Computed values

PET-MAD (a learned potential) gives C hopping along C(for Si³⁺)-C(for O)-C(for Si³⁺) at a Si(110)/SiO2 interface, model H (across 38: Si-O-Si 162°) an energy difference for the hop (final minus initial) of -0.548 eV and a hopping barrier of 0.868 eV.
PET-MAD (a learned potential) predicts that the O-Si⁴⁺-O pathway for silicon migration around site 9 in glassy SiO2 with a single O vacancy (θ(Si-O-Si) = 118° and 126°) has an energy difference for the hop (final minus initial) of -0.773 eV and a hopping barrier of 0 eV.
PET-MAD (a learned potential) gives O hopping along O-Si⁴⁺-O at a Si(001)/SiO2 interface, model B (around 30: Si-O-Si 153° and 157°) with charge +1 an energy difference for the hop (final minus initial) of 0.276 eV and a hopping barrier of 0.791 eV.
PET-MAD (a learned potential) predicts that Tl migration along O–Si⁴⁺–O at the Si(001)/SiO2 interface (model A, site 30, Si–O–Si angles 161° and 154°) has an energy difference for the hop (final minus initial) of 0.0651 eV and a hopping barrier of 0.469 eV.
r²SCAN (VASP, on a learned potential's structure) predicts that Al hopping along O-Si⁴⁺-O in amorphous SiO2, model A (around 79: Si-O-Si 137° and 138°) at +2.0% strain has an energy difference for the hop (final minus initial) of 0.180 eV and a hopping barrier of 1.64 eV.
r²SCAN (VASP, relaxed) predicts that N hopping along Si⁰-Si²⁺-CH2(for O) at a Si(110)/SiO2 interface, model A (entry 70: Si-Si 2.40 Å, Si-O-Si 157°) at +4.4% strain has an energy difference for the hop (final minus initial) of 0.238 eV and a hopping barrier of 1.90 eV.
PET-MAD (a learned potential) gives B migration along the Si⁰–Si³⁺–O path at the Si(110)/SiO2 interface (model A, entry 1, Si–Si = 2.33 Å, Si–O–Si = 125°) an energy difference for the hop (final minus initial) of -0.630 eV and a hopping barrier of 1.63 eV.
HSE06 predicts that Zn migration along Si⁴⁺-O-Si⁴⁺ in amorphous SiO2 (model B, across site 33, Si-O-Si angle 140°) under +6.0% strain has an energy difference for the hop (final minus initial) of 0.107 eV and a hopping barrier of 2.91 eV.
PET-MAD (a learned potential) gives Si hopping along C(for Si³⁺)-O-Si⁴⁺ at a Si(110)/SiO2 interface, model D (across 7: Si-O-Si 127°) at -3.0% strain an energy difference for the hop (final minus initial) of 2.22 eV and a hopping barrier of 3.24 eV.
r²SCAN (CP2K, on a learned potential's structure) predicts that N hopping along O-Si⁴⁺-S(for O) in amorphous SiO2, model A (around 79: Si-O-Si 137° and 138°) at -3.0% strain has an energy difference for the hop (final minus initial) of -1.96 eV and a hopping barrier of 1.52 eV.
PET-MAD (a learned potential) predicts that As migration in the +1 charge state along the Si⁰–Si²⁺–O path at the Si(110)/SiO2 interface under +1.6% strain (model A, entry 40, Si–Si distance 2.33 Å, Si–O–Si angle 145°) has an energy difference for the hop (final minus initial) of 0.926 eV and a hopping barrier of 1.98 eV.